Calculated properties

Calculations on As$_3$CuTe$_4$Y$_8$ (No. 166) with r2SCAN+rVV10 yield a calculated band-gap energy of 0.00 eV.
Calculations on CaNiSiSr (No. 160) with HSE yield a calculated band-gap energy of 0.00 eV.
With r²SCAN, we obtain for Al$_7$Cu$_5$Hf (No. 44) a calculated band-gap energy of 0.00 eV.
Calculations on Br$_6$GdRb$_3$ (No. 5) with r2SCAN+rVV10 yield a calculated band-gap energy of 3.72 eV.
With HSE, we obtain for AcInLi$_2$S$_4$ (No. 121) a calculated band-gap energy of 3.46 eV.
With HSE, we obtain for AgCa$_2$O$_6$Os (No. 146) a calculated band-gap energy of 0.85 eV.
With HSE, we obtain for F$_4$GeK$_2$ (No. 63) a calculated band-gap energy of 3.37 eV.
Calculations on PbLa2Br2 (R-3m) with r2SCAN+rVV10 yield a calculated band-gap energy of 0.42 eV.
With HSE, we obtain for CsH$_6$N$_2$Se (No. 63) a calculated band-gap energy of 0.00 eV.
Calculations on C$_{15}$H$_8$O$_4$ (No. 2) with HSE yield a calculated band-gap energy of 2.34 eV.
With r2SCAN+U, we obtain for Cs2UOI5 (I4mm) a calculated band-gap energy of 1.82 eV.
Calculations on CaZrPt2As2 (P63/mmc) with HSE yield a calculated band-gap energy of 0.00 eV.
With HSE, we obtain for CaO$_7$Ti$_2$Zn$_2$ (No. 44) a calculated band-gap energy of 4.31 eV.
Calculations on RbK2GdCr2O8 (C2) with HSE yield a calculated band-gap energy of 2.31 eV.
With HSE, we obtain for NaMg2InSe4 (I-42m) a calculated band-gap energy of 3.02 eV.
With HSE, we obtain for IrNb$_2$RhSn$_2$ (No. 6) a calculated band-gap energy of 1.24 eV.